At the rev-vdW-DF2 level, W₂MoGe₂Si₄(100) [No. 42] (t_film = 4.6 Å) (remark: doubtful: it includes the strain energy of another functional's geometry) shows a surface formation energy of 2.06 J/m^2.